First-principles data

[RPBE//rev-vdW-DF2] CH3CH2CH2* → CH3CH2CH* + H* on Mo(110) (remark: not checked against measurements): reaction energy with each species adsorbed separately = -0.28 eV
[RPBE//rev-vdW-DF2] the reaction Ru(Me-amd)2(CO)* → Ru(Me-amd)2* + CO* on Ru(10-15), Me-amd: N,N'-dimethylacetamidinate (remark: this method puts whole depositions too far uphill): reaction energy with each species adsorbed separately = -0.20 eV
[ωB97M-V//r²SCAN+rVV10] hydroxylated α-cristobalite SiO2(101) with 4.9 single silanols per nm², reaction O-SiMe2(NMe2)* + O → O-SiMe(NMe2)(CH2)* + OH (hydrogen abstraction by a radical; following O-H* + SiMe2(NMe2)2 → O-SiMe2(NMe2)* + HNMe2; the grafted Si is bonded to one O of the surface), periodic surface cell, 1.63 nm² (remark: not checked against measurements): energy of reaction between isolated reactants and isolated products = 0.35 eV, best-site reaction energy including product desorption, from separated reactants to separated products (best of the sites found) = 0.06 eV
[r²SCAN+rVV10//rev-vdW-DF2] surface reaction AlHF2_ads → AlHF_ads + F_ads on CoAl(110), Al/Co termination (remark: this method puts whole depositions too far uphill; the slab's lower magnetic state isn't used): reaction energy with each species adsorbed separately = 0.56 eV
[RPBE//rev-vdW-DF2] surface reaction RhCl(PF3)2(ads) + B(ads) → Rh(PF3)2(ads) + BCl(ads) on Rh(211) (remark: this method puts whole depositions too far uphill; a bond is so stretched that an adsorbate may be little more than its pieces): reaction energy with each species adsorbed separately = -0.24 eV